compound  symmetry  theory  result
TiMn2Ga5  I4/mmm  r2SCAN meta-GGA  ΔHf -0.31 eV per atom
KNaTaCl6  P-31c  r2SCAN+rVV10  effective density of states at the valence band edge at 300 K 1.5e+20 cm⁻³; VB1–VB2 splitting in the spin channel of the VBM 0.00 eV
Li2CdZrSe4  P2/m  r2SCAN meta-GGA  valence-band separation Ev1 − Ev2 0.23 eV
anhydrous carnotite (KUVO6)  -  r2SCAN meta-GGA  conduction-band effective mass along b 2.9 m_0; c-axis electron effective mass 5.0 m_0